{"compound": "Ir", "space_group": "Fm-3m", "system": "cleavage through a sheet of Be on Ir sites in the (111) plane, 3.91 Be per nm² or 1 per 4 primitive cells of the plane, neutral cell, cut between atomic planes 2.22 Å apart", "method": "r2SCAN", "normal traction T_n at rigid opening δ = 0.25 Å [GPa]": 35.9, "normal traction T_n at rigid opening δ = 0.45 Å [GPa]": 42.1, "normal traction T_n at rigid opening δ = 0.65 Å [GPa]": 39.3, "normal traction T_n at rigid opening δ = 0.9 Å [GPa]": 31.4, "normal traction T_n at rigid opening δ = 1.4 Å [GPa]": 16.3, "normal traction T_n at rigid opening δ = 2.2 Å [GPa]": 4.79}
{"compound": "a free-standing (101) film of 6 cation layers cut from tetragonal (P42/nmc) Hf0.5Zr0.5O2", "system": "indexed on a 3.6 × 3.6 × 5.2 Å cell, Hf and Zr in alternate planes, bare, doped with 1 N for O and 1 F for O per 45 Å² cell, dopants in the middle layers", "method": "r²SCAN+rVV10", "remark": "not checked against measurements; the doped film is only metastable", "nearest N–F separation [Å]": 4.31, "mean change of the bond vectors well away from the dopants [Å]": 0.07}
{"compound": "hexagonal La2O3", "space_group": "P-3m1, no. 164", "system": "Sr–Si complex (SrLa–SiLa), charge +1, spin 1/2, about C1 symmetry, nucleus: Sr with 6 O at 2.40 to 2.78 Å, part of the defect, 5.51 Å from the atom with the most spin", "method": "r²SCAN on HSE06 geometries", "remark": "a lower, rearranged state exists; the isotropic part lacks core polarization", "isotropic hyperfine interaction constant A_iso for ⁸⁷Sr [MHz]": 0.25, "axial part (A∥ − A_iso)/2 of the ⁸⁷Sr hyperfine interaction [MHz]": -0.05}
{"compound": "non-crystalline In-Zn oxide of metal composition In:Zn = 2:1", "system": "O atom (bonded to 2 In and 1 Zn; 3.24 Å from the defect) at an O vacancy holding two H (charge 0; as two H on metals; the missing O was bonded to 2 In and 2 Zn; nearest metals Zn at 2.1 Å, In at 2.3 Å, In at 2.5 Å, In at 3.0 Å and Zn at 3.3 Å)", "method": "r2SCAN", "remark": "such values missed their lab check; a learned potential made the glass; includes a lasting rearrangement of the glass", "¹⁷O C_Q [MHz]": 5.80, "EFG tensor asymmetry": 0.76}